DFT results

## rearranged form of bare β-Ga2O3(010), after adsorbing 10.2 HCl per nm², removal of one surface atom as H2O(g), 1.37 nm² cell
HSE06//r2SCAN+rVV10 results
remark: not checked against measurements; a rebuilt layer, which a real surface needn't reach; an upper bound
removal energy (at the easiest site found, with any ligands taken from the surface): 1.22 eV

## 4H-SiC(0001), with one H on each top Si atom, after adsorbing 6.1 HCl per nm², removal of one surface atom as SiCl3(g), 0.98 nm² cell
rev-vdW-DF2//r2SCAN+rVV10 results
remark: not checked against measurements; a rebuilt layer, which a real surface needn't reach; an upper bound; on the hexagonally stacked one of this polytype's two terraces
removal energy (at the easiest site found, with any ligands taken from the surface): 3.76 eV

## initially bare Nb(110), after adsorbing 13.0 F per nm², removal of one surface atom as NbF3(g), 0.92 nm² cell
rev-vdW-DF2//r2SCAN+rVV10 results
remark: not checked against measurements; an upper bound
removal energy (at the easiest site found, with any ligands taken from the surface): 7.46 eV

## initially bare α-Al₂O₃(11̄02) with 6.6 × 10¹⁴ O atoms/cm² each replaced by 2 Br, removal of one surface atom as AlBr3(g), 1.22 nm^2 surface supercell
rev-vdW-DF2//r2SCAN+rVV10 results
remark: not checked against measurements; a rebuilt layer, which a real surface needn't reach; an upper bound
removal energy (at the easiest site found, with any ligands taken from the surface): 1.06 eV